Compound, Symmetry, Functional, Result
RbAg2IBr6, P1, r2SCAN+rVV10, mean atomic volume 33.4 A^3/atom
AgRh5Se8, F-43m, r2SCAN, N(EF) 0.42 per eV per atom
LiVCoGa, F-43m, r2SCAN, average Bader volume of Li 2.7 Å³; average Bader volume of V 11.5 Å³; average Bader volume of Co 16.1 Å³; average Bader volume of Ga 15.9 Å³
Ti4RuCu, P4/mmm, r2SCAN, "Drude plasma frequency 3.82 eV; root mean square (RMS) electron velocity on the Fermi surface 3.76 ×10⁵ m/s; bulk resistivity × electron mean free path 13.2 ×10⁻¹⁶ Ω m²; smallest principal plasma frequency 2.48 eV; ωp,max 4.34 eV; ρ0λ along the best axis 10.2 ×10⁻¹⁶ Ω m²"
Sr4Ca5Mg2, P2/m, r2SCAN, minimum Mg–Mg interatomic distance 3.47 Å; distance between the nearest strontium and magnesium atoms 3.61 Å; distance between the nearest calcium and magnesium atoms 3.62 Å; minimum Ca–Ca interatomic distance 3.72 Å
SrLa2Co3O9, P1, r2SCAN+U, distance between the nearest cobalt and oxygen atoms 1.83 Å; distance between the nearest lanthanum and oxygen atoms 2.48 Å; distance between the nearest strontium and oxygen atoms 2.61 Å
Hf3Mn8Al, Cm, r2SCAN, net spin magnetic moment including spin–orbit interaction 0.14 μB per formula unit
V6NiGa, Pm-3, r2SCAN, average Bader volume of V 11.8 Å³; average Bader volume of Ni 15.9 Å³; average Bader volume of Ga 16.8 Å³
La2Rh2Pd4B, P4/mmm, r2SCAN, volume-normalised absorption cross-section of a small spherical particle in water over 400–700 nm 11 μm²/μm³; volume-normalised absorption cross-section of a small spherical particle in water over 700–1350 nm 2.6 μm²/μm³
ZnSi23, Pm-3n, r2SCAN, mean atomic volume 22.1 A^3/atom
RbMnP2S7, C2, r2SCAN+rVV10, average Bader volume of Rb 28.3 Å³; average Bader volume of Mn 10.3 Å³; average Bader volume of P 9.9 Å³; average Bader volume of S 29.1 Å³
Po2Se3, C2/m, r2SCAN+rVV10, number of 6p electrons per polonium atom in filled states 3.3; number of 4p electrons per selenium atom in filled states 4.4; centre of gravity of the occupied Se 4p states with respect to the Fermi energy -3.21 eV
BaNiF4, Cmc21, HSE06, calculated Eg 6.17 eV
HgCdTeSe, R3m, r2SCAN+rVV10, bulk modulus 48 GPa
Sr3Pt2Ge4, C2/m, r2SCAN, Bader partial charge averaged over Sr sites 1.39 e; Bader partial charge averaged over Pt sites -1.32 e; Bader partial charge averaged over Ge sites -0.38 e
Nb4Cr2C3P3, C2/c, r2SCAN, N(EF) 0.38 per eV per atom